Simulation summary

GaSbS₂ (P2/c) by PET-OMat-S (machine-learned potential) -> highest Gamma-point phonon wavenumber of the calculated cell 335.5 cm-1
Ca₂ScTaO₆ (Fm3̄m) by LDA -> highest Gamma-point phonon wavenumber of the calculated cell 935.8 cm-1
Mo2IrRh (P4/mmm) by PET-OMAD-S (machine-learned potential) -> highest Gamma-point phonon wavenumber of the calculated cell 213.8 cm-1, mixing energy relative to MoIr and MoRh in the P4/mmm structure -5.229 meV atom⁻¹
K₂GaCl₅ (I4mm) by r2SCAN+D3(BJ)-ATM -> highest Gamma-point phonon wavenumber of the calculated cell 375.1 cm-1